Simulation summary

We ran PET-MAD-S 1.6 (machine-learned potential) on ZrNbCSn (#164) and found that its formation energy is -0.7 eV per atom.
We ran DFT-HSE06 on Nb6WZn (#139) and found that its formation energy is 0.0 eV per atom.
We ran DFT-PBEsol on TaNi2Cu (#139) and found that its formation energy is -0.2 eV per atom.
When CsRbSn2Br6 (#155) is calculated with MS0, the formation energy is -1.3 eV per atom.
When Sr3AsBr3 (#221) is calculated with MS0, the formation energy is -2.0 eV per atom.
When RbAgO2 (#15) is calculated with SevenNet-l3i5+D3(BJ) (machine-learned potential), the formation energy is -0.7 eV per atom.
When CaHgAsCl (#166) is calculated with PET-OMAD-S+D3(BJ) (machine-learned potential), the formation energy is -1.2 eV per atom.
We ran DFT-PBEsol on RbK2LuBr6 (R3) and found that its formation energy is -1.9 eV per atom.